Computed values

r2SCAN+rVV10 predicts that an isolated Pt adatom on Al(111) has a nearest-neighbour distance to Al at the saddle point for the most facile hop of 2.32 angstrom, a h_TS of the easiest hop (zero at the clean surface's outermost atom) of 1.51 angstrom and a magnitude of the adatom's Hirshfeld spin moment at the transition state of the lowest-barrier hop of 0.00 μB.